{"formula": "monoclinic Pd3Pt2Bi2", "sg": "C2/m", "xc": "r²SCAN", "field gradient Vzz (Pt) [×10²¹ V/m²]": -6.21, "field gradient's asymmetry (Pt)": 0.03}
{"formula": "PtAu2Ga6", "sg": "Immm", "xc": "r²SCAN", "field gradient Vzz (Pt) [×10²¹ V/m²]": 1.61, "field gradient's asymmetry (Pt)": 0.70, "field gradient Vzz (Au) [×10²¹ V/m²]": -0.98, "field gradient's asymmetry (Au)": 0.87, "quadrupole coupling size (Au) [MHz]": 12.9, "highest NQR line (Au) [MHz]": 7.23}